Calculated properties

detailed balance with unit sticking on optB88-vdW//rev-vdW-DF2 run on HiPr-amd adsorbed on Al/Cu-terminated θ-CuAl2(101), HiPr-amd: N,N'-diisopropylacetamidine (remark: the same calculation in rev-vdW-DF2 missed its lab check on binding energies) finished: log10 of the desorption rate constant in s⁻¹ (200 °C) = 3.5, log10 of the desorption rate constant in s⁻¹ (300 °C) = 6.2, log10 of the desorption rate constant in s⁻¹ (400 °C) = 8.0
HSE06-D3(BJ)//r²SCAN+rVV10 with a CCSD(T) cluster correction run on α-cristobalite SiO2(101) at a single-silanol coverage of 4.9 groups/nm², etch step (*O)2SiF2 + HCl(g) + NH3(g) → (*O)SiClF2 + *OH + NH3(g) (HCl breaking the Si-O back bond, with NH3 as the proton's relay; once the site has reacted with 1 HF), in-plane cell area of 1.63 nm² (remark: not checked against measurements; a proton is already shared or passed in the adsorbed state) finished: co-adsorption energy of both molecules before reaction (negative if bound) = -1.72 eV
DD-PBE0 on HSE06 geometries run on anatase TiO2 (I41/amd), Bi on Ti's site, charge 0, spin 1/2, about D2d symmetry (remark: this charge is never the stable one) finished: net spin on all the Bi atoms = 0.21 electrons, net spin on all the O atoms = 0.64 electrons, net spin on all the Ti atoms = 0.15 electrons
ωB97M-V/C-PCM//B3LYP-D4 run on the aqueous cleavage of the Si-O bond of Si(OSiH3)F2-OSiH3 (a cluster model of SiO2) by OH⁻, 6 further explicit waters, etchant at 1 mol/L, associative path (remark: this method missed its lab check; in ωB97M-V/SMD it lies below a neighboring minimum, so is no barrier from that side) finished: Gibbs energy of the fifth transition state relative to the separated reactants (Si-O breaks, 25 °C) = 6.7 kJ/mol
r²SCAN run on baddeleyite (ZrO2), Cl_O, +3 charge state, on the oxygen site with 3 zirconium neighbors between 2.05 and 2.16 Å (remark: metastable, as the same atoms form a lower defect) finished: Bader charge of O (one atom 2.1 Å from the defect's centre) = -0.98 e, Bader charge of O (one atom 2.3 Å from the defect's centre) = -1.15 e, Bader charge of Zr (one atom 2.3 Å from the defect's centre) = 2.59 e, Bader charge of Zr (one atom 2.5 Å from the defect's centre) = 2.62 e, Bader charge of O (one atom 2.7 Å from the defect's centre, the lower in value of 2 sorts there) = -1.37 e, Bader charge of O (one atom 2.7 Å from the defect's centre, the higher in value of 2 sorts there) = -1.31 e
r²SCAN run on Cu (Fm-3m), Co-Co pair (Co on Cu's site), 108-site supercell (remark: this method missed its lab check on indium's pairs in Cu and Ag; a lower filling of the d orbitals may be missing) finished: binding energy (of the most stable configuration found, positive if they attract) = 0.027 eV
LAK + Landauer transport run on magnesium at a Σ19 [1-10](116) symmetrical tilt grain boundary in body-centered cubic molybdenum, substitutional at Mo site, 1.63 solute atoms/nm² (remark: the same calculation in r2SCAN missed its lab check on pure metals' clean boundaries; may not be converged) finished: specific resistance added to the clean boundary's = 0.013 fΩ m², specific resistance = 0.910 fΩ m², mean electron reflection probability = 52.0 %, Landauer conductance per area = 0.5713 ×10¹⁵ S/m²
DD-r²SCAN run on diamond cubic Si, C_Si-Bi_Si complex, minimum-energy configuration at every charge state finished: relaxation volume (charge -1, Fermi level at the valence band top) = -6.3 Å³, relaxation volume (charge -1, Fermi level at the conduction band bottom) = -3.6 Å³, slope of the formation energy with tensile biaxial strain in the (001) plane (charge -1, Fermi level at the valence band top) = 49 meV/%, slope of the formation energy with tensile strain under uniaxial stress along [110] (charge -1, Fermi level at the valence band top, minimum over orientations) = -41 meV/%, slope of the formation energy with tensile strain under uniaxial stress along [110] (charge -1, Fermi level at the valence band top, maximum over orientations) = 87 meV/%